According to HSE06+SOC, electrons as charge carriers in Bi6TeO12 (R-3) has a S (600 K, doping 1e+18 cm⁻³) of -686 μV K⁻¹, a S (600 K, doping 1e+19 cm⁻³) of -488 μV K⁻¹, a S (600 K, doping 1e+20 cm⁻³) of -289 μV K⁻¹ and a S (600 K, doping 1e+21 cm⁻³) of -96 μV K⁻¹.
At the HSE06+SOC level, hole carriers in BaGeTeO6 (P-31c) shows a S (600 K, doping 1e+18 cm⁻³) of 831 μV K⁻¹, a S (600 K, doping 1e+19 cm⁻³) of 633 μV K⁻¹, a S (600 K, doping 1e+20 cm⁻³) of 435 μV K⁻¹ and a S (600 K, doping 1e+21 cm⁻³) of 237 μV K⁻¹.
At the r²SCAN+SOC level, electrons as charge carriers in Ba3YScS6 (R-3c) shows a S (600 K, doping 1e+18 cm⁻³) of -707 μV K⁻¹, a S (600 K, doping 1e+19 cm⁻³) of -509 μV K⁻¹, a S (600 K, doping 1e+20 cm⁻³) of -309 μV K⁻¹ and a S (600 K, doping 1e+21 cm⁻³) of -99 μV K⁻¹.
At the r²SCAN+SOC level, electrons as charge carriers in LiBa2Si3 (Fddd) (remark: The undoped crystal's own electrons and holes change the coefficient by 10 μV/K or more up to 10¹⁸ per cm³ at 300 K, up to 10²⁰ at 600 K and up to 10²⁰ at 900 K, and the second set's often at heavier doping and lower temperature too. Those values hang on the gap, and on giving electrons and holes the same relaxation time. r2SCAN usually makes a gap too narrow. HSE06 gives these bands a gap of 0.35 eV) shows a S (600 K, doping 1e+18 cm⁻³) of -112 μV K⁻¹, a S (600 K, doping 1e+19 cm⁻³) of -149 μV K⁻¹, a S (600 K, doping 1e+20 cm⁻³) of -245 μV K⁻¹ and a S (600 K, doping 1e+21 cm⁻³) of -110 μV K⁻¹.
According to r²SCAN+SOC, electrons as charge carriers in La3AgSnS7 (P63) has a S (600 K, doping 1e+18 cm⁻³) of -716 μV K⁻¹, a S (600 K, doping 1e+19 cm⁻³) of -518 μV K⁻¹, a S (600 K, doping 1e+20 cm⁻³) of -320 μV K⁻¹ and a S (600 K, doping 1e+21 cm⁻³) of -122 μV K⁻¹.
According to r²SCAN+SOC, electrons as charge carriers in Na2AgAs (Cmcm) (remark: The undoped crystal's own electrons and holes change the coefficient by 10 μV/K or more up to 10¹⁸ per cm³ at 900 K, and the second set's often at heavier doping and lower temperature too. Those values hang on the gap, and on giving electrons and holes the same relaxation time. r2SCAN usually makes a gap too narrow. HSE06 gives these bands a gap of 1.22 eV) has a S (600 K, doping 1e+18 cm⁻³) of -547 μV K⁻¹, a S (600 K, doping 1e+19 cm⁻³) of -351 μV K⁻¹, a S (600 K, doping 1e+20 cm⁻³) of -174 μV K⁻¹ and a S (600 K, doping 1e+21 cm⁻³) of -64 μV K⁻¹.
At the HSE06+SOC level, holes in InGeTe3 (P-31m) shows a S (600 K, doping 1e+18 cm⁻³) of 515 μV K⁻¹, a S (600 K, doping 1e+19 cm⁻³) of 326 μV K⁻¹, a S (600 K, doping 1e+20 cm⁻³) of 189 μV K⁻¹ and a S (600 K, doping 1e+21 cm⁻³) of 96 μV K⁻¹.
At the HSE06+SOC level, holes in Zn5Se4S (R3m) shows a S (600 K, doping 1e+18 cm⁻³) of 551 μV K⁻¹, a S (600 K, doping 1e+19 cm⁻³) of 356 μV K⁻¹, a S (600 K, doping 1e+20 cm⁻³) of 184 μV K⁻¹ and a S (600 K, doping 1e+21 cm⁻³) of 81 μV K⁻¹.